{"compound": "iron iridium selenide FeIrSe₄", "space_group": "P2₁/c", "method": "r2SCAN meta-GGA", "nearest-neighbour Ir–Se distance [Å]": 2.50, "nearest-neighbour Fe–Se distance [Å]": 2.51}
{"compound": "La3Si2O8Cl", "space_group": "C2/c", "method": "r2SCAN meta-GGA", "slope of E_g versus pressure [meV/GPa]": 61.7, "calculated band-gap deformation potential dE_g/d ln V [eV]": -6.50, "calculated derivative of the smallest direct gap with respect to ln V [eV]": -6.28, "bulk modulus [GPa]": 105}
{"compound": "WPdAu intermetallic", "space_group": "P4/nmm", "method": "r2SCAN meta-GGA", "interband contribution to ε_2 at 0.5 eV": 54, "interband contribution to ε_2 at 0.75 eV": 54, "interband contribution to ε_2 at 1 eV": 45, "interband contribution to ε_2 at 1.25 eV": 37, "interband contribution to ε_2 at 1.5 eV": 34, "interband contribution to ε_2 at 2 eV": 24}
{"compound": "Rb₂BrF", "space_group": "P4/nmm", "method": "r2SCAN+rVV10", "nearest-neighbour Rb–F distance [Å]": 2.57, "nearest-neighbour Rb–Br distance [Å]": 3.46}
{"compound": "Er₂CuGe₄O₁₂", "space_group": "P1̄", "method": "r2SCAN+U", "Cu site magnetic moment without 4f moments [μB]": 0.74}
{"compound": "strontium molybdenum oxide Sr₃MoO₆", "space_group": "P2₁/c", "method": "HSE06 hybrid DFT", "calculated smallest direct band-gap energy E_g,dir [eV]": 3.89, "calculated band gap in the presence of spin-orbit coupling [eV]": 3.69}
{"compound": "Na4La3BiS8", "space_group": "R-3m", "method": "r2SCAN + spin-orbit coupling", "VB spin splitting [meV]": 0.00, "valence-band spin-splitting coefficient α [eV Å]": 0.00, "conduction-band spin splitting [meV]": 0.00, "spin-splitting coefficient α_CB [eV Å]": 0.00}
{"compound": "Rb₂PbGeCl₆", "space_group": "P1", "method": "r2SCAN+rVV10", "effective hole mass 11° away from the [11̄1̄] direction [m_0]": 0.20, "effective hole mass 2° away from the [011̄] direction [m_0]": 0.28, "hole mass 12° off the a-axis [m_0]": 0.29}
{"compound": "cesium silver indium bromide CsAgIn₂Br₈", "space_group": "P3̄", "method": "r2SCAN+rVV10 shifted to the HSE06 gap", "long-wavelength limit of the optical refractive index n_∞": 1.90, "high-frequency dielectric constant": 3.61, "refractive index n (λ = 589 nm)": 1.96, "double refraction at long wavelengths": 0.023, "589 nm birefringence": 0.028, "Abbe number (ν_d)": 20}
{"compound": "Ca₈Mg₂Au intermetallic", "space_group": "C2/m", "method": "r2SCAN meta-GGA", "ε_1 at 633 nm": -8.0, "absorptive part ε_2 of the complex permittivity for 633 nm light": 5.9}
{"compound": "Ni2RuPd", "space_group": "P4/mmm", "method": "r2SCAN meta-GGA", "nickel electric field gradient (V_zz) [×10²¹ V/m²]": 0.59, "Ni quadrupolar asymmetry parameter η_Q": 0.00, "absolute value of the nuclear quadrupole coupling constant of nickel [MHz]": 2.31, "frequency of the uppermost Ni NQR line [MHz]": 1.15, "ruthenium electric field gradient (V_zz) [×10²¹ V/m²]": -0.40, "Ru quadrupolar asymmetry parameter η_Q": 0.00}
{"compound": "Mn₂Pd₉Cu intermetallic", "space_group": "P4/mmm", "method": "r2SCAN meta-GGA", "E_f [eV per atom]": -0.26}
{"compound": "PbRh3O6", "space_group": "Cmmm", "method": "r2SCAN meta-GGA", "net spin moment [μB/atom]": 0.03}
{"compound": "C30H28O4S4", "space_group": "P-1", "method": "r2SCAN+rVV10", "⟨V_Bader⟩(C) [Å3]": 10.1, "⟨V_Bader⟩(H) [Å3]": 6.6, "⟨V_Bader⟩(O) [Å3]": 13.8, "⟨V_Bader⟩(S) [Å3]": 24.2}
{"compound": "SrNbTeO₆", "space_group": "P3̄1c", "method": "r2SCAN meta-GGA", "electron occupation of the 2p subshell per oxygen atom": 4.9, "DOS-weighted average of E − E_F over occupied O 2p states [eV]": -4.89}
{"compound": "Mg4PtZn2", "space_group": "R-3m", "method": "r2SCAN meta-GGA", "ε_1 at 633 nm": -18, "absorptive part ε_2 of the complex permittivity for 633 nm light": 24}
{"compound": "HfTiO4", "space_group": "P1", "method": "r2SCAN meta-GGA", "energy separation between the two highest valence bands [eV]": 0.04}
{"compound": "(C₂H₁₀N₂)(C₄H₂O₄)", "space_group": "P1̄", "method": "HSE06 hybrid DFT", "calculated smallest direct band-gap energy E_g,dir [eV]": 4.81, "calculated band gap in the presence of spin-orbit coupling [eV]": 4.68}
{"compound": "C14H8Cl4N2OS", "space_group": "P-1", "method": "r2SCAN+rVV10", "volume [Å^3/atom]": 12.2}
{"compound": "Ca₂RuSn₂ intermetallic", "space_group": "C2/m", "method": "r2SCAN meta-GGA", "interband contribution to ε_2 at 0.5 eV": 34, "interband contribution to ε_2 at 0.75 eV": 24, "interband contribution to ε_2 at 1 eV": 19, "interband contribution to ε_2 at 1.25 eV": 18, "interband contribution to ε_2 at 1.5 eV": 18, "interband contribution to ε_2 at 2 eV": 14}
{"compound": "Cs₂NpBr₅Cl", "space_group": "I4mm", "method": "r2SCAN+rVV10", "magnitude of m_s(Np) with SOC [μB]": 2.74}
{"compound": "Cd3V2O8", "space_group": "Cmce", "method": "HSE06 hybrid DFT", "calculated smallest direct band-gap energy E_g,dir [eV]": 4.43, "calculated band gap in the presence of spin-orbit coupling [eV]": 4.27}
{"compound": "rubidium scandium sulfide Rb₆ScS₄", "space_group": "P6₃mc", "method": "r2SCAN+rVV10", "volume [Å^3/atom]": 34.7}
{"compound": "LaPd₅Al₂ intermetallic", "space_group": "Immm", "method": "r2SCAN meta-GGA", "volume [Å^3/atom]": 17.6}